According to r2SCAN meta-GGA, the (211) surface of CaO (Fm-3m) (15.6 Å slab, with a stepped cut in a cell of 6.78 × 8.30 Å, for the Ca atom 1.36 Å below the outermost atom) has a q_Bader of 1.55 e and a minimum Ca-O distance of 2.224 Å.